DFT (r2SCAN) gives a single Lu adatom on L12-Al$_{3}$Lu(100) with mixed Al/Lu termination (ideal surface with the energetically preferred termination) (remark: not checked against measurements; uses lower magnetic states in which it wasn't relaxed) an E$_{f}$^eff at 300 °C (relative to stoichiometric bulk) of 2.92 eV.

DFT (r2SCAN) predicts that the vacancy left by removing one Al atom from the Al/Ni-terminated (110) surface of CsCl-type NiAl (ideal bulk termination) (remark: not checked against measurements) has an E$_{f}$^eff at 300 °C (relative to stoichiometric bulk) of 1.66 eV.

RPBE gives a missing aluminum atom on the D022 Al$_{3}$Ta(001) surface terminated by aluminum (ideal surface with the energetically preferred termination) (remark: not checked against measurements; this ideal face wouldn't be stable in equilibrium) an E$_{f}$^eff at 300 °C (relative to stoichiometric bulk) of 0.02 eV.

DFT (r2SCAN) predicts that the Si adatom on Si-terminated fluorite NiSi2(111) (ideal surface with the energetically preferred termination) (remark: not checked against measurements; which defect holds an off-stoichiometry is unsure; this ideal face wouldn't be stable in equilibrium) has an E$_{f}$^eff at 300 °C (relative to stoichiometric bulk) of -0.43 eV.

RPBE gives Ti on Si's site paired with one Si vacancy in TiSi (space group Pnma) (remark: the same calculation in r2SCAN missed its lab check on diffusion in compounds; uses lower magnetic states in which it wasn't relaxed) a defect formation energy (effective), E$_{f}$^eff, for the on-stoichiometry crystal at 300 °C of 4.49 eV.

RPBE predicts that the Al adatom on Y-terminated C15 Al2Y(100) (ideal cut, lowest-energy termination) (remark: not checked against measurements; this ideal face wouldn't be stable in equilibrium) has an E$_{f}$^eff at 300 °C (relative to stoichiometric bulk) of 0.16 eV.

DFT (r2SCAN) predicts that Hf_ad on Al-terminated D0_22-Al$_{3}$Hf(112) (most stable of the surface-atom displacements tried in the original surface cell) (remark: not checked against measurements; its lowest form is Hf on Al's site plus Al adatom; uses lower magnetic states in which it wasn't relaxed) has an E$_{f}$^eff at 300 °C (relative to stoichiometric bulk) of 1.57 eV.

DFT (r2SCAN) predicts that the Si vacancy on Ni/Si-terminated δ-Ni2Si(101) (ideal surface with the energetically preferred termination) (remark: not checked against measurements; may include the magnetism of the slab's underside; uses lower magnetic states in which it wasn't relaxed) has an E$_{f}$^eff at 300 °C (relative to stoichiometric bulk) of 0.90 eV.